Simulation summary

compound  space group  case  expt.  functional  remark  result
MoNaO₂  P6₃/mmc, No. 194  temperature: 300  -  Boltzmann equation in PET-OMat, on a structure that the potential relaxed and DFT didn't  without scattering by spins  mean lattice thermal conductivity at 300 K by the Boltzmann equation in a learned potential 13.85 W/(m K); lattice thermal conductivity in its best direction at 300 K by the Boltzmann equation in a learned potential 19.30 W/(m K); lattice thermal conductivity in its worst direction at 300 K by the Boltzmann equation in a learned potential 2.95 W/(m K); ratio of the best direction's lattice thermal conductivity to the worst's at 300 K by the Boltzmann equation in a learned potential 6.54; mean lattice thermal conductivity with one isotope of each element at 300 K by the Boltzmann equation in a learned potential 14.52 W/(m K); lattice thermal conductivity along a at 300 K by the Boltzmann equation in a learned potential 19.30 W/(m K)
AlCa₂NbO₆  P2₁/c, No. 14  -  -  HSE  -  magnetic moment 0.0 μB per atom
Al₁₅HfLa₁₅O₄₈Sn  R3, No. 146  -  -  r²SCAN  -  formation energy -3.5 eV per atom
ScZrN2  I41/amd  spin-orbit: if heavy  -  r²SCAN  -  resistivity at 300 K of a square wire 8 nm wide in r2SCAN, with any correction for spin-orbit coupling 21.5 μΩ cm
ScOs2Ga  Fm-3m  -  -  r²SCAN  -  bulk modulus 210 GPa
CoGeTe  P21/c  (100) surface, no spin  -  r2SCAN+rVV10  -  ionization energy 5.0 eV
CrNbO4  I41md  gap: HSE06, wavelength: 193, thickness: 500  -  an independent-particle absorption spectrum (r2SCAN+U, shifted to HSE06's gap)  -  calculated height of the onset of absorption above the band gap 0.23 eV; refractive index at 193 nm 2.60; birefringence at 193 nm 0.333
AlCuS₂  I-42d, No. 122  -  AlCuS2 (chalcopyrite, I-42d): band gap 3.49 eV (direct), density 3.47 g/cm³  HSE  -  calculated least direct gap 2.89 eV; density 3.29 g/cm³; energy above competing phases 60 meV/atom
CuB3SeS3  C2/m  -  -  r²SCAN  -  density 3.75 g/cm³; cohesive energy 4.58 eV/atom
La2YGa3O9  P3c1  -  -  r²SCAN  -  formation energy -2.9 eV per atom
CdI  R3m, No. 160  (11-23) surface  -  r2SCAN+rVV10  -  surface energy 0.3 J/m²
BiCu₂Y₅  I4/mcm, No. 140  -  -  r²SCAN  -  density 6.26 g/cm³; energy above competing phases 2 meV/atom; cohesive energy 4.25 eV/atom; states at Fermi level 0.95 per eV per atom
BaRe2O8  I-4  -  -  G0W0 with spin-orbit coupling  -  calculated band gap 7.0 eV
GaInSe₂Si  P3m1, No. 156  -  -  r2SCAN+rVV10  -  bulk modulus 35 GPa
In₃S₄  P3m1, No. 156  -  -  GGA-PBEsol  -  shear modulus 23 GPa; Young's modulus 61 GPa
Hf₂Pt₃TiZn₃  Cmcm, No. 63  -  -  GGA-PBEsol  -  bulk modulus 174 GPa
AgBaLaO₂  Cmcm, No. 63  -  -  r²SCAN  -  density 5.39 g/cm³; energy above competing phases 147 meV/atom; cohesive energy 5.25 eV/atom
N₆Sc₅Y  C2/m, No. 12  -  -  r²SCAN  -  volume 12 Å³ per atom
LiO₄TiW  P4₁22, No. 91  -  -  r2SCAN+U with independent particles and r2SCAN+U's gap  -  spread of the onset of absorption between polarisations 0.00 eV; electronic permittivity by independent particles 5.91; absorption coefficient at 589 nm 31.98 per μm; limiting solar efficiency of a film 30 nm thick 16.0 %
GeH₂K₂  P-1, No. 2  (01-2) surface  -  r²SCAN  -  surface energy 0.1 J/m²
zinc-blende BP  -  temperature: 300, grain: 20  thermal conductivity 460 W/(m K) (zincblende)  r²SCAN  -  lattice thermal conductivity in its best direction at 300 K by the Boltzmann equation in r2SCAN 470.16 W/(m K); mean lattice thermal conductivity with one isotope of each element at 300 K by the Boltzmann equation in r2SCAN 523.61 W/(m K); share of the heat-carrying phonons' scattering that is by four-phonon collisions at 300 K by the Boltzmann equation in r2SCAN 2.0 %; free path beyond which half of the heat is carried at 300 K by the Boltzmann equation in r2SCAN 631.0 nm; lattice thermal conductivity along a at 300 K by the Boltzmann equation in r2SCAN 470.16 W/(m K); lattice thermal conductivity along b at 300 K by the Boltzmann equation in r2SCAN 470.16 W/(m K)
B₃Sc₄Se₃Si₃Zr₂  P-62m, No. 189  -  -  r²SCAN  -  density 5.03 g/cm³; cohesive energy 5.67 eV/atom; states at Fermi level 0.164 per eV per atom
PdRb₂STe  Imm2, No. 44  -  -  HSE  -  calculated band gap 1.6 eV
PtSi₂  P4/mmm, No. 123  -  -  r²SCAN  -  spin polarisation of the current, negative for the minority spin 0.00 %; lowest plasma frequency of any direction 5.71 eV; highest plasma frequency of any direction 5.79 eV; resistivity times mean free path 13.9 10⁻¹⁶ Ω m²; resistivity times mean free path, along the best axis 13.1 10⁻¹⁶ Ω m²; resistivity times mean free path, along the worst axis 14.3 10⁻¹⁶ Ω m²
AsNb₆Sn  F4₁32, No. 210  -  -  isotropic Eliashberg theory in r2SCAN  -  superconducting temperature by isotropic Eliashberg theory in r2SCAN 11.2 K
CLiRe  F-43m, No. 216  -  -  r²SCAN  -  magnetic moment 0.0 μB per atom
Hg2GaSCl2  C2/m  (010) surface  -  r²SCAN  -  surface energy 0.1 J/m²
HgMgTe₂  I-42d, No. 122  temperature: 300  -  r2SCAN+rVV10  -  lattice thermal conductivity along c at 300 K by the Boltzmann equation in r2SCAN 0.73 W/(m K)
Th5SnO12  Pca21  -  -  G0W0@r2SCAN, before the exciton  -  calculated band gap by G0W0, before the exciton 4.42 eV
TlAuGeTe3  I422  (100) surface  -  r²SCAN  -  ionization energy 5.4 eV
Bi8Zr3Ti5O28  P1  -  -  HSE  -  formation energy -2.3 eV per atom
Pd₅Sn₅Ta₄  I-4, No. 82  -  -  r²SCAN  -  volume 21 Å³ per atom